| Compound | Space group | Theory | Remark | Alloy formation enthalpy from the P4/m parent compounds La4InSnGe4 and Ca4InSnGe4 [meV atom⁻¹] |
|---|---|---|---|---|
| Ca3LaInSnGe4 | Pm | MS2 | doubtful: it includes the strain energy of another functional's geometry | -6.969 |